Calculated properties

At the r²SCAN level, V₈Bi₇CaO₃₂ (space group P1, #1) (no spin) shows an enthalpy of formation of -2.17 eV/atom.